[r2SCAN with HSE06 band edges] lutetium niobate (space group P2/c, #13), H in an interstitial position (H_{i}), under the most favorable growth conditions for the defect: defect formation enthalpy with the Fermi energy at midgap = 0.69 eV
[r2SCAN with HSE06 band edges] olivine-type Mg2SiS4, missing Mg atom (v_{Mg}), Wyckoff 4c, x = 0.23, y = 0.25, z = 0.49, in the chemical potential limit that most favors the defect (remark: further charges may be stable): defect formation enthalpy with the Fermi energy at midgap = 0.67 eV